Simulation summary

Measurements on ZnS (P63mc) find a = 3.82, c = 24.96 Å (8H). When 8H-ZnS is calculated with hybrid DFT (HSE06), the lattice constant a is 3.836 Å and the lattice constant c is 25.07 Å.